{"compound": "In-Zn-O in the amorphous phase (In:Zn at. ratio 1:3)", "system": "O atom (neighbours Zn at 1.91 Å (which has 4 O), Zn at 1.94 Å (3 O), Zn at 2.00 Å (3 O), In at 2.16 Å (5 O); 2.59 Å from the defect) at an O vacancy holding one H (charge +1; as H on metal; the missing O was bonded to 1 In and 3 Zn; nearest metals Zn at 2.0 Å, Zn at 2.1 Å, In at 2.4 Å, Zn at 2.8 Å and Zn at 3.4 Å)", "method": "DFT (r2SCAN)", "remark": "such values missed their lab check; a learned potential made the glass", "¹⁷O quadrupole coupling C_Q (eQV_zz/h) [MHz]": -1.52, "quadrupolar asymmetry parameter η_Q": 0.71}
{"compound": "ZnInGaO4", "space_group": "R3m", "system": "Sr on In's site, with the pure elements as reservoirs", "method": "hybrid DFT (HSE06)", "remark": "not checked against measurements", "formation energy E_f of the defect with charge +1 for a Fermi level at the top of the valence band [eV]": -0.18}
{"compound": "amorphous multicomponent oxide with In, Ga and Zn cations in a mole ratio of 1:3:2", "system": "O atom (bonded to 3 Ga at 1.85 to 1.89 Å), quenched sample no. 8, free of defects", "method": "LAK on r²SCAN geometries", "remark": "such values missed their lab check; a learned potential made the glass", "¹⁷O quadrupole coupling C_Q (eQV_zz/h) [MHz]": 5.66}
{"compound": "MoOCl₄_ads + H_ads → MoOCl₃_ads + HCl_ads on mixed Mo/Si-terminated tetragonal MoSi₂(110)", "method": "r²SCAN+rVV10//rev-vdW-DF2", "remark": "the same calculation in rev-vdW-DF2 missed its lab check", "activation barrier with respect to the separately adsorbed reactants [eV]": 1.33}
{"compound": "baddeleyite-type HfO₂", "system": "Mg–Nb complex (MgHf–NbHf), global-minimum configuration found for each charge state", "method": "hybrid DFT (HSE06)", "remark": "the pair may not be bound; the supercell may bias an open shell's anisotropy; not checked against measurements", "ΔE_f (q = -3, E_F = E_VBM) at a hydrostatic volume change ΔV/V_0 = -1.5% [meV]": 115, "ΔE_f (q = -3, E_F = E_VBM) at a hydrostatic volume change ΔV/V_0 = +1.5% [meV]": -68, "change in defect formation energy at -2% biaxial strain in the (001) plane for charge state -3, with the Fermi level at the VBM [meV]": 290, "change in defect formation energy at +2% biaxial strain in the (001) plane for charge state -3, with the Fermi level at the VBM [meV]": -248, "strain-induced shift in formation energy for charge state q = -3 with E_F at the valence band maximum, uniaxial stress along [100], ε = -1% [meV]": 139, "strain-induced shift in formation energy for charge state q = -3 with E_F at the valence band maximum, uniaxial stress along [100], ε = +1% [meV]": -137}
{"compound": "V diffusion in bulk hcp Ru", "method": "DFT-PBEsol", "remark": "the same calculation in r2SCAN missed its lab check", "Q (formation + migration) [eV]": 5.25}
{"compound": "CuAl2", "space_group": "I4/mcm", "system": "Co migration by the vacancy mechanism, starting from Co on Al's site and a vacancy of Al, whose lowest pair has Co moved to Cu's site", "method": "DFT (r2SCAN)", "remark": "this method missed its lab check", "Q at fixed vacancy concentration [eV]": 0.73}
{"compound": "Li-doped antipolar orthorhombic Pbca Hf₀.₅Zr₀.₅O₂ with 6.25% Li on the cation sites and 4.69% charge-compensating O vacancies on the O sites", "system": "fully relaxed, single Hf₁₅Zr₁₅Li₂O₆₁ SQS", "method": "r²SCAN+rVV10", "mean net Bader charge of Li [e]": 0.91, "mean net Bader charge of Hf [e]": 2.72, "mean net Bader charge of Zr [e]": 2.68, "mean net Bader charge of O [e]": -1.36}